First-principles data

At the DFT-PBE level, ordered Sn₀.₁₂₅Si₀.₃₇₅Ge₀.₅ (P-43m) shows a mixing energy relative to SiGe and SnGe in the F-43m structure of 41.46 meV atom⁻¹.

At the DFT (LDA) level, ordered Sn₀.₃₇₅Si₀.₁₂₅Ge₀.₅ (P-43m) (remark: doubtful: it includes the strain energy of another functional's geometry) shows a mixing energy relative to SiGe and SnGe in the F-43m structure of 26.10 meV atom⁻¹.